Computed values

Formula  Case  Theory  Net spin population on the first reactant's atoms
the product complex of the gas-phase ligand exchange IrF6 + Ga(CH3)3 → Ir(CH3)F5 + Ga(CH3)2F  quartet  ωB97X-D3(BJ)  2.03